Hf2TeSeS2, sheet; DFT-PBEsol; enthalpy of mixing from the two-dimensional end members HfSeS and HfTeS of the same structure type: 0.997 meV per atom